Task: estimate the r2SCAN ΔSCF result for a N monovacancy next to a Be substitutional on Al in AlN (charge +2, atom: Be with 3 N at 1.69 to 1.70 Å, part of the defect) (remark: such values missed their lab check, which had only other elements; functionals differ on Be's initial-state shifts).
Answer: initial-state Be 1s binding-energy shift with respect to the Be_Al defect with charge -1 1.15 eV and final-state screening term in ΔEB(Be 1s) relative to Be_Al(q = -1) 0.33 eV

Task: estimate the r2SCAN ΔSCF result for a N monovacancy next to a Be substitutional on B in h-BN (at the measured lattice, charge -2, atom: Be with 2 N at 1.60 Å and 2 B at 2.10 Å, part of the defect) (remark: such values missed their lab check, which had only other elements; functionals differ on Be's initial-state shifts).
Answer: initial-state Be 1s binding-energy shift with respect to the Be_B defect with charge -1 0.90 eV and final-state screening term in ΔEB(Be 1s) relative to Be_B(q = -1) -0.77 eV